First-principles data

Q: What does r2SCAN give for an ordered alloy with carbon at a site fraction x = 1/8 on the nitrogen sublattice of aluminum nitride (P6_3mc) (wurtzite structure, neutral Al8N7C cell of symmetry Cm, in tension along [0001], other stresses relaxed) (remark: the cell distorts with no load, and only one orientation of that was followed; past the peak, where the crystal may have given way)?
A: The μ_tot (per 16-atom cell, 3.4% tensile strain) is 1 μ_B.